DFT results

According to r²SCAN molecular dynamics, the recoil ejection of Ti from the surface of clean TiN(100) after replacing N with 3 F at 1.4 nm⁻² (Ti given 9.235 eV along the outward surface normal, 4 Ti-N and 1 Ti-F bonds to the rest of the surface, Δz = 2.04 Å below the highest atom, 0.71 nm² cell, 0 K, single run) has a site-projected magnetic moment of the Ti (atomic spheres) at 87.82 fs of 2.36 Bohr magnetons, a site-projected magnetic moment of the Ti (atomic spheres) at 107.47 fs of 2.37 Bohr magnetons, a site-projected magnetic moment of the Ti (atomic spheres) at 132.73 fs of 2.44 Bohr magnetons and a site-projected magnetic moment of the Ti (atomic spheres) at 160.8 fs of 2.45 Bohr magnetons.